[r2SCAN+rVV10] Zr₂O₅C₂N₂ [P1̄]: computed band gap Eg = 3.6 eV
[HSE06] V₂AlCoO₈ [P2]: computed minimum vertical gap between the valence and conduction bands = 2.32 eV
[r²SCAN] Na2Pd [I4/mcm]: imaginary part of the interband dielectric function averaged over 800–2500 nm = 6.4, mean absorption cross section per unit volume of a small sphere in water at wavelengths from 700 to 1350 nm = 10.1 μm² per μm³, mean absorption cross section per unit volume of a small sphere in water at wavelengths from 400 to 700 nm = 42.4 μm² per μm³
[HSE06] ZnBa₂As₂ [Ibam]: magnetic moment per atom = 0.0 Bohr magnetons per atom
[r2SCAN with spin-orbit coupling] In₂Hg₃Se₆ [C2]: Rashba parameter at the conduction band minimum (r2SCAN) = 0.22 eV Å, valence-band-edge Rashba constant calculated with r²SCAN = 0.06 eV Å, valley splitting at the valence band maximum (r2SCAN) = 0.000 meV
[HSE06] magnesium gallium oxide (MgGa₂O₄) [R3̄m]: E_form = -2.1 eV atom⁻¹
[HSE06] Al₂LiSbO₆ [R3]: computed band gap Eg = 5.6 eV
[vdW-DF3-opt2] Bi2CdTcO6 [R3]: magnetic moment per atom = 0.0 Bohr magnetons per atom
[r²SCAN] H₃OPbI₃ [R3̄]: E_form = -0.7 eV atom⁻¹
[r2SCAN+rVV10] TlSr2F2 [I4/mmm]: E_form = -2.7 eV atom⁻¹
[HSE06] Ti₂Ba₃O₇ [I4/mmm]: computed band gap Eg = 3.4 eV
[PET-OMat, Reuss's bound at 300 K (on a structure that the potential relaxed and DFT didn't)] Ni2MnGeO6 [R3]: Reuss bulk modulus at 300 K from a machine-learning interatomic potential = 164 GPa